First-principles data

Compound	System	Functional	Remark	ΔE_elec of the adduct intermediate Int3 vs. separated reactants [kJ/mol]	Electronic energy of TS4 (Si–N bond cleavage) relative to the separated reactants [kJ/mol]	Electronic energy of the product complex relative to the isolated reactants [kJ/mol]
the aqueous cleavage of the Si-N bond of Si(OH)3-NH2 (a cluster model of silicon nitride) by F⁻	2 further explicit waters, etchant at 1 mol/L, associative path	ωB97M-V/SMD//B3LYP-D4	this method missed its lab check	-57.6	-49.2	-82.9